thorium silicate (I41/amd) | PET-MAD, Reuss's bound at 300 K (on a structure that the potential relaxed and DFT didn't) | MLFF Reuss bound on the bulk modulus at T = 300 K: 161 GPa
BaMg2Ge2O7 (Cmcm) | a learned potential, Reuss's bound at 300 K, on a structure that the potential relaxed and DFT didn't | MLFF Reuss bound on the bulk modulus at T = 300 K: 81.7 GPa
Ni3Ga3Si4 (Im-3m) | a learned potential, Reuss's bound at 300 K, on a structure that the potential relaxed and DFT didn't | MLFF Reuss bound on the bulk modulus at T = 300 K: 132.4 GPa
CuZn3 (Pnma) | a learned potential, Reuss's bound at 300 K, on a structure that the potential relaxed and DFT didn't | MLFF Reuss bound on the bulk modulus at T = 300 K: 91.1 GPa
NaCuSe (P4/nmm) | a learned potential, Reuss's bound at 300 K, on a structure that the potential relaxed and DFT didn't | MLFF Reuss bound on the bulk modulus at T = 300 K: 41.3 GPa
Ni3MnO4 (C2/m) | a learned potential, Reuss's bound at 300 K, on a structure that the potential relaxed and DFT didn't | MLFF Reuss bound on the bulk modulus at T = 300 K: 191.2 GPa
TbTl7 (Fm-3m) | a learned potential, Reuss's bound at 300 K, on a structure that the potential relaxed and DFT didn't | MLFF Reuss bound on the bulk modulus at T = 300 K: 41.8 GPa
SrRu4Sb12 (Im-3) | a learned potential, Reuss's bound at 300 K, on a structure that the potential relaxed and DFT didn't | MLFF Reuss bound on the bulk modulus at T = 300 K: 101.1 GPa